Computed values

Compound & Symmetry & System & Functional & Remark & N(E) within ~0.2 eV of EF [states/eV per atom] \\
\hline
orthorhombic AgCa6Pt5 & Cmmm, #65 & (010) slab, 22.0 Å thin film & DFT (r2SCAN) & doubtful: the k-mesh, or the interpolation on it, may be too coarse & 0.178 \\